{"formula": "Ru(0001) surface with a 1/4 ML p(2×2) oxygen adlayer in hcp hollow sites", "case": "C atom (in CH3O3S; bonded to 3 H and S) of reacted MeSO3H (split into CH3O3S (on Ru) and H (on O)), coverage 0.99 per nm²", "xc": "PBEsol ΔSCF on r2SCAN+rVV10 geometries", "remark": "not checked against measurements; other products may be lower; the hole is probably overscreened in this small cell", "core-level C 1s binding-energy shift (relative to C bonded to 3 H and S in gaseous MeSO3H, after adding the adsorbate-free surface's work function) [eV]": -0.48}
{"formula": "ZnO", "sg": "P6₃mc", "case": "(10-10) cleavage, wurtzite structure, cut between atomic planes 1.87 Å apart, with Zn and O outermost on both sides", "xc": "DFT (r2SCAN)", "areal density of broken bonds [per nm²]": 11.8, "elastic stiffness C′_33 (x′_3 along the plane normal) [GPa]": 212}
{"formula": "gaseous GaCl(NMe2)2", "case": "name: chlorobis(dimethylamido)gallium", "xc": "ωB97M-V//ωB97X-D3(BJ)", "proportion of N 2p character in the vertically ionised molecular orbital [%]": 77, "proportion of H 1s character in the vertically ionised molecular orbital [%]": 18, "rms radius of the orbital vacated by ionization without geometry relaxation [Å]": 2.3}
{"formula": "the aqueous cleavage of the Ge-Ge bond of GeH(GeH3)2-GeH3 (a cluster model of germanium) by HF2⁻", "case": "3 further explicit waters, etchant at 1 mol/L, direct path with no adduct", "xc": "r2SCAN-D4/SMD//B3LYP-D4", "remark": "this method missed its lab check; ωB97M-V's barriers for Ge and SiGe are far above those from measured etch rates", "Gibbs energy of activation at 25 °C taken as the largest increase from the reactants or any preceding minimum [kJ mol⁻¹]": 157.0, "base-10 logarithm of the per-bond Eyring rate in s⁻¹ at 25 °C and an etchant concentration of 1 mol L⁻¹": -14.7}